First-principles data

formula	system	functional	remark	result
reaction Al(C2H5)2(EtCp)* → Al(C2H5)2* + (EtCp)* on Al/Ru-terminated RuAl(110)	-	harmonic transition-state theory on rev-vdW-DF2	this method missed its lab check on barriers; an adsorbate's ring lies on the surface, and has nearly left its metal	log10 kf(200 °C) in s⁻¹ 12.1; log10 kf(300 °C) in s⁻¹ 12.4; log10 kf(400 °C) in s⁻¹ 12.7
shorted FeCAP made of (001)-oriented Pca21 ZrO2 and (111)-oriented, titanium-terminated TiN electrodes	8 cation planes thick, rock-salt TiN strained to fit the film, abrupt single-domain model, polarization counted from cubic fluorite, with 1/2 O removed and 1/2 N added for each outermost cation at its top interface, polarized away from the top interface, at the interface that the polarization points away from	r2SCAN+rVV10	not checked against measurements	areal density of N(film)–Ti(electrode) contacts 11.3 per nm²; minimum distance between N in the film and Ti in the electrode 2.07 Å; average N(film)–Ti(electrode) contact distance 2.12 Å; areal density of O(film)–Ti(electrode) contacts 11.3 per nm²; minimum distance between O in the film and Ti in the electrode 2.09 Å; average O(film)–Ti(electrode) contact distance 2.14 Å